We ran DFT-r2SCAN on Dy$_2$Tl in Pmmn, no. 59 and found that its CIELAB lightness is 76, its a* is 0.00, its CIELAB b* is 5 and its chroma C* is 5.

When Ag$_2$CuAlTe$_4$ in I$\bar{4}$, no. 82 is calculated with r²SCAN+rVV10, the CIELAB lightness is 32, the a* is 8, the CIELAB b* is -26 and the chroma C* is 27.

We ran DFT-r2SCAN on Ca$_3$Pd$_8$Cu in R3m, no. 160 and found that its CIELAB lightness is 80, its a* is 2, its CIELAB b* is 6 and its chroma C* is 6.

When K$_4$Ag$_3$Br$_{10}$ in I4/mmm, no. 139 is calculated with r²SCAN+rVV10, the CIELAB lightness is 37, the a* is 7, the CIELAB b* is 35 and the chroma C* is 36.

When TaV$_2$B$_4$ in Immm, no. 71 is calculated with DFT-r2SCAN, the CIELAB lightness is 77, the a* is 1, the CIELAB b* is 3 and the chroma C* is 3.

We ran DFT-r2SCAN on LaMgPd in P$\bar{6}$2m, no. 189 and found that its CIELAB lightness is 81, its a* is 1, its CIELAB b* is 14 and its chroma C* is 14.

When Ca$_2$Rh$_5$InGe$_2$ in P4/mbm, no. 127 is calculated with DFT-r2SCAN, the CIELAB lightness is 78, the a* is 0.00, the CIELAB b* is 9 and the chroma C* is 9.

When half-Heusler MgPdSb in F-43m is calculated with DFT-r2SCAN, the CIELAB lightness is 51, the a* is 58, the CIELAB b* is -10 and the chroma C* is 59.

When ScRhCuAu in Pmmm, no. 47 is calculated with DFT-r2SCAN, the CIELAB lightness is 83, the a* is -1, the CIELAB b* is 1 and the chroma C* is 2.

When RuRhAl2 in P4/mmm is calculated with DFT-r2SCAN, the CIELAB lightness is 71, the a* is 3, the CIELAB b* is 1 and the chroma C* is 3.

When La$_4$Bi$_2$N in I4/mmm, no. 139 is calculated with r²SCAN+rVV10, the CIELAB lightness is 65, the a* is -2, the CIELAB b* is 1 and the chroma C* is 3.

When La$_3$Ni$_2$Au$_4$ in C2/m, no. 12 is calculated with DFT-r2SCAN, the CIELAB lightness is 77, the a* is 0.00, the CIELAB b* is 0.00 and the chroma C* is 0.00.